DFT results

freestanding Hf0.5Zr0.5O2 membrane with (011) faces and 8 cation layers, derived from the polar oIII polymorph (Pca2_1), polar direction c, Hf/Zr/Hf/Zr plane sequence, per 37 Å² cell the positive face gains 1 F⁻ and the negative face an equal number of H⁺
functional: r²SCAN+rVV10
remark: the same calculation in HSE06 missed its lab check; sensitive to the arrangement of H; the k-mesh can miss a band edge
ionisation energy from the bulk band edge (polarisation's positive face): 8.62 eV
bulk-referenced IP on the negative side of the polarization: 6.14 eV

unsupported 5-cation-layer HfO2 (110) slab cleaved from the tetragonal P42/nmc phase, orientation given in the axes of a 3.6 × 3.6 × 5.2 Å cell, both faces clean, constrained to its original symmetry
functional: r²SCAN+rVV10
remark: not checked against measurements; keeps its phase only while its symmetry is held; the k-mesh can miss a band edge
average ionization potential of the two surfaces: 7.48 eV
electron affinity averaged over both surfaces: 3.60 eV
theoretical E_gap (counting any surface states): 3.9 eV